WC predicts that Zn4CdHgS6 (zinc cadmium mercury sulfide) in Pm, No. 6 (remark: doubtful: it includes the strain energy of another functional's geometry) has a formation energy of -0.67 eV per atom. DFT (PBE) predicts that ordered Ge0.5Si0.5O2 in P21, No. 4 (remark: doubtful: it includes the strain energy of another functional's geometry) has a formation energy of -2.11 eV per atom. r²SCAN+D3(BJ) gives YTaS6 (yttrium tantalum sulfide) in Pm, No. 6 a formation energy of -1.24 eV per atom. MACE-MPA-0 (machine-learned potential) predicts that Cu4Mn2SiGeS8 in Pm, No. 6 has a formation energy of -0.48 eV per atom. DFT (PBEsol) gives intermetallic NiCu2Au in P2/m, No. 10 (remark: doubtful: it includes the strain energy of another functional's geometry) a formation energy of 0.05 eV per atom. DFT-LDA gives intermetallic CoAl2 in P-3m1, No. 164 (remark: doubtful: it includes the strain energy of another functional's geometry) a formation energy of -0.24 eV per atom. MACE-MPA-0 (machine-learned potential) gives intermetallic Mn2Fe3 in C2/m, No. 12 a formation energy of 0.06 eV per atom. r2SCAN meta-GGA predicts that a 2D form of TlIn2I3 (thallium indium iodide) (remark: doubtful: it includes the strain energy of another functional's geometry) has a formation energy of -0.66 eV per atom. SevenNet-0 (machine-learned potential) predicts that Al4PAs2Sb in Cm, No. 8 has a formation energy of -0.43 eV per atom. MACE-MPA-0 (machine-learned potential) gives Ga4Al4N4AsP3 in R3m, No. 160 a formation energy of -0.42 eV per atom. SevenNet-0 (machine-learned potential) gives KLiTaNbO6 in R3, No. 146 a formation energy of -2.56 eV per atom. DFT (PBEsol) predicts that Rb2SnClI5 in I4mm, No. 107 has a formation energy of -1.16 eV per atom.